{"compound": "polar o-phase (Pca21) HfO₂ (001) film with 6 layers of metal ions and vacuum on both sides", "system": "polar c axis, 2 HCl adsorbed on each surface per 26 Å² cell, surfaces labeled by the as-cut polarization", "method": "one-shot HSE06 on r2SCAN+rVV10 orbitals and geometries", "remark": "not checked against measurements; the film left that phase as it relaxed, and what it became depends on the search", "excess energy per surface area (mean of both faces, relative to the crystal and free HCl at 0 K) [J/m²]": -0.042, "energy relative to the bulk monoclinic (P21/c) phase and free HCl at 0 K [meV per cation]": 60.4}
{"compound": "polar o-phase (Pca21) Hf₀.₅Zr₀.₅O₂ (001) film with 6 layers of metal ions and vacuum on both sides", "system": "polar axis c, Hf and Zr in alternate planes, with 1 × (O added as a peroxide) on each face per 26 Å² cell, faces named by its polarization as cut", "method": "HSE06 on r2SCAN+rVV10 geometries", "remark": "not checked against measurements; the film left that phase as it relaxed, and what it became depends on the search", "excess energy per surface area (mean of both faces, relative to the crystal and free O2 at 0 K) [J/m²]": 1.492, "energy relative to the bulk monoclinic (P21/c) phase and free O2 at 0 K [meV per cation]": 477.6, "vacuum level at the polarization's positive face minus that at its negative face [eV]": 0.00}
{"compound": "polar o-phase (Pca21) ZrO₂ (101) film with 8 layers of metal ions and vacuum on both sides", "system": "37 Å² surface cell, each face with 1 O replaced at 2 Cl per O, polar along [001], faces identified by polarization as cut", "method": "one-shot HSE06 on r2SCAN+rVV10 orbitals and geometries", "remark": "not checked against measurements; the film left that phase as it relaxed, and what it became depends on the search", "excess energy per surface area (mean of both faces, relative to the crystal and free HCl and H2O at 0 K) [J/m²]": 0.449, "energy relative to the bulk monoclinic (P21/c) phase and free HCl and H2O at 0 K [meV per cation]": 192.2, "energy change from the bare film (per O replaced by 2 Cl, taking up HCl and giving off H2O, negative if favorable) [eV]": -3.082}